DFT (r2SCAN) gives Hf6RuBi2 intermetallic (P-62m, no. 189) a mean imaginary part of the interband dielectric function from 800 to 2500 nm of 33.
r2SCAN+U+rVV10 predicts that BeCrSnF6 (P1) has an electron density-of-states effective mass of 1.3 m0, a NC (300 K) of 3.6e+19 cm⁻³, an energy distance to the next-lowest conduction band with the same spin orientation of 0.70 eV, an energy separation to the opposite-spin conduction band minimum of 0.39 eV, an effective mass of holes of 30 m0 and a valence band DOS mass of 13 m0.